Simulation summary

rhombohedral InGaAsSb (R3m), at a pressure of 6 GPa by DFT (LDA) -> mean atomic volume 25 Å³ per atom
orthorhombic SrTaNO₂ (Pmm2) by DFT-PBEsol -> calculated density 8.003 g/cm^3, avg. NN distance r_NN 2.123 Å, unit-cell edge length a 3.998 Å, b-axis length 4.051 Å, lattice constant c 4.031 Å, min. NN distance for Ta 1.936 Å
monoclinic cobalt(II) metaphosphate (C2/c) by DFT-PBE -> magnetization M 0.3 μB per atom
monoclinic GeSi₂N₄ (Pm), (001)-plane biaxial strain: +1.2% by DFT-PBEsol -> unit-cell edge length a 7.850 Å, b-axis length 3.003 Å, lattice constant c 7.731 Å, calculated density 3.901 g/cm^3, avg. NN distance r_NN 1.760 Å, shortest center-to-vertex distance in the N coordination polyhedron 1.723 Å
wurtzite carborundum, hexagonal wurtzite as starting point by DFT-r2SCAN (remark: doubtful: it includes the strain energy of another functional's geometry) -> energy relative to the R3m phase 4.14 meV per atom
trigonal ZrAlMo₄N₆ (P-3m1) by SevenNet-0 (machine-learned potential) -> minimum optical phonon frequency ω_min at the Γ point (imaginary modes negative) -73.10 1/cm
monoclinic PdCoSi₂ (P2₁/m), ε_[100] = +0.75%, uniaxial by DFT-PBE -> longest Si–neighbour distance in the first coordination sphere 2.588 Å, mean ε_trans -0.305 %
rhombohedral PbSnCSe (R3m), at a pressure of 2 GPa by DFT-r2SCAN -> harmonic average of the effective mass of holes over crystal directions 0.503 mₑ
orthorhombic Y₂AlSi₂ (Immm), (001)-plane biaxial strain: +1.5% by DFT-PBEsol -> average DOS within approximately ±0.2 eV of the Fermi level 0.486 states/eV per atom, elastic strain energy 4.874 meV per atom, avg. in-plane stress (+ = tension) 2.610 GPa
monoclinic hafnium zirconate (P2₁), (010)-plane biaxial strain: +3% by DFT-PBEsol -> unit-cell edge length a 5.176 Å, b-axis length 4.962 Å, lattice constant c 5.389 Å, calculated density 8.008 g/cm^3, avg. NN distance r_NN 2.074 Å, shortest center-to-vertex distance in the Zr coordination polyhedron 2.063 Å
monoclinic LiAgGeS₃ (P2₁) by r²SCAN+D3(BJ) (remark: doubtful: it includes the strain energy of another functional's geometry) -> E_f -0.7 eV per atom
hexagonal NbMoN₂ (P-6m2) by DFT-PBE -> average DOS within approximately ±0.2 eV of the Fermi level 0.384 states/eV per atom
scheelite SrWO4 (I41/a), +1.2% uniaxial strain along [001] by mBJ (remark: doubtful) -> average electron effective mass 4.31 mₑ
monoclinic Zr₅C₂N₃ (C2/m), ε_[100] = +1.5%, uniaxial by DFT-r2SCAN -> longest Zr–neighbour distance in the first coordination sphere 2.369 Å, mean ε_trans -0.306 %
cubic VFeSb by MACE-MPA-0 (machine-learned potential) -> E_f -0.1 eV per atom
orthorhombic titanium monosilicide (Cmmm) by PBE+rVV10L (remark: without LO-TO splitting) -> top zone-centre optical mode 360 1/cm